Calculated properties

DFT (PBEsol) gives a (10-11) thin film of SiO2 (thickness ~14 Å, Se replacing the outermost O atoms) an ionization potential of 6.07 eV.
HSE06 hybrid DFT gives the (100) surface of BiSrLi in Pnma (4.0-Å-thick slab) an electron affinity χ of 1.75 eV.
r2SCAN+SOC gives the (111) surface of Hf3Si in Pm-3m (9.7-Å-thick slab) an electron work function of 4.17 eV.
r2SCAN meta-GGA predicts that Pb3Se2S in Cmcm has a Debye temperature from elastic constants of 193.1 K.
HSE06 hybrid DFT predicts that a platinum-for-iridium substitution in Al3IrHf2 in P63/mmc (on 1 of 6 sublattice sites) (remark: doubtful: it includes the strain energy of another functional's geometry) has a substitution energy of -0.19 eV.
r2SCAN meta-GGA gives the (10-10) surface of Pt2RhMg3 in P-3m1 (3.8-Å-thick slab) a nearest-neighbor distance averaged over all atoms of 2.531 Å, a slab thickness between the outermost nuclei of 3.660 Å and a closest atom–atom distance of 2.461 Å.
HISS predicts that the (111) surface of UCs2Br6 in Fm-3m (12.7-Å-thick slab) has a max. atomic spin moment ms of 1.913 μ_B.
DFT-LDA gives AgV2S4 in Imm2 a calculated band gap Eg of 0.00 eV.
optB88-vdW predicts that a niobium-for-zirconium substitution (8-fold site) in Zr5Ge4 in P63/mcm (on 1 of 20 sublattice sites) (remark: doubtful: it includes the strain energy of another functional's geometry) has a substitution energy of 0.46 eV.
PBEsol+SOC gives V substituting for Sc (13-fold site) in Sc5P4O in I4 (1 in 15) a DOS near EF (about ±0.4 eV) of 0.273 states/eV per atom, a M_tot per cell of 2.255 μ_B, a max. atomic spin moment ms of 1.827 μ_B and a maximum absolute local orbital moment of 0.023 μ_B.
HSE06 hybrid DFT gives Sb substituting for Se in Cd4AsSe2I in I-42m (1 in 8) (remark: doubtful: it includes the strain energy of another functional's geometry) a substitution energy of 2.43 eV.
DFT (PBEsol) gives a manganese-for-molybdenum substitution (8-fold site) in CoMo3V4 in P4/mmm (on 1 of 12 sublattice sites) a DOS near EF (about ±0.4 eV) of 0.931 states/eV per atom, a spin polarization near EF of 8.23 %, a M_tot per cell of 4.127 μ_B and a max. atomic spin moment ms of 0.891 μ_B.
SevenNet-0 (machine-learned potential) predicts that an antimony-for-beryllium substitution in BeCN2 in I-42d (on 1 of 12 sublattice sites) has a substitution energy of 3.27 eV.
HSE06 hybrid DFT predicts that the (001) surface of KICl2 in C2/c (4.3 Å film) has an ionization potential of 6.97 eV.
DFT (PBEsol) predicts that a copper-for-germanium substitution in thortveitite-type In2Ge2O7 in C2/m (on 1 of 6 sublattice sites) has a substitution energy of 6.18 eV.
DFT (PBEsol) gives the (110) surface of Y2NiZn in Fm-3m (12.1 Å film) a calculated band gap Eg of 0.00 eV.